{"formula": "Ba4AsS2", "sg": "Cmcm", "xc": "r2SCAN+rVV10", "quadrupole coupling size (S) [MHz]": 0.389, "highest NQR line (S) [MHz]": 0.224}
{"formula": "C15 ZrCo2", "sg": "Fd-3m", "xc": "r2SCAN", "net magnetic moment [μB/atom]": 0.68}